Calculated properties

DD-RSH-CAM predicts that Y6WO12 (space group R-3) (under uniaxial strain of +2.4% in the [0001] direction) has a computed Eg (direct) of 6.130 eV.

rVV10 predicts that SbAs3O4F4 (space group P1) has a theoretical density of 4.002 g/cm³, an average nearest-neighbour interatomic distance of 1.853 angstrom, a lattice constant a of 5.950 angstrom, a length of lattice vector b of 6.140 angstrom, a c of 6.466 angstrom and a mean nearest-neighbour (NN) distance of arsenic for a coordination number of 3 of 1.838 angstrom.

DFT-r2SCAN predicts that ScRhPtIn (space group I-4m2) has a lattice constant a of 4.308 angstrom, a c of 7.249 angstrom, a theoretical density of 11.30 g/cm³ and an average nearest-neighbour interatomic distance of 2.815 angstrom.

DFT-r2SCAN gives GeSn6C (space group P3m1) (+2.4% biaxial (0001) strain at constant perpendicular cell length) (remark: without LO-TO splitting) a highest phonon wavenumber at q = 0 (without LO–TO splitting) of 506 cm^-1.

DFT-r2SCAN predicts that ordered In0.5Al0.5P (space group P-4m2) (biaxially strained by +2% in the (001) plane) has a V/N of 23.3 Å3/atom.

DFT-r2SCAN gives ordered Sn0.375Si0.125Ge0.5 (space group Cm) (under uniaxial strain of +1.5% in the [001] direction) a lowest zone-centre optic mode frequency (negative when imaginary) of 40.75 cm^-1.

PET-OMAD-S+D3(BJ) (machine-learned potential) gives wurtzite BP (space group P63mc) (+0.8% uniaxial strain along [0001]) an energy relative to the unstrained structure of 1.022 meV/atom and a uniaxial stress (tension positive) of 3.425 GPa.

DFT-PBEsol gives TaAuPtPd (space group I-4m2) an electronic density of states near the Fermi level (within about 0.2 eV) of 0.741 states/eV per atom, an avg. Fermi velocity vF of 2.849 10⁵ m/s, a G_VRH of 80.71 GPa, a Young's modulus (Voigt–Reuss–Hill average) of 218.5 GPa, an elastic tensor component C11 of 316.2 GPa and an elastic tensor component C12 of 217.6 GPa.

MACE-MPA-0 (machine-learned potential) gives ordered In0.5Ga0.5Te (space group I4/mcm) (uniaxial [100] strain of -1.5%, laterally clamped) (remark: without LO-TO splitting) a highest phonon wavenumber at q = 0 (without LO–TO splitting) of 210 cm^-1.

SG4 gives CdZnSSe (space group Pmm2) a V/N of 23.5 Å3/atom.

DFT-r2SCAN predicts that Li4Zr2Se3S3 (space group Cm) has an εs of 16.5.

DFT-r2SCAN gives AlBP2 (space group Cm) a mean nearest-neighbour (NN) distance of boron for a coordination number of 4 of 2.060 angstrom and a mean nearest-neighbour (NN) distance of aluminum for a coordination number of 4 of 2.307 angstrom.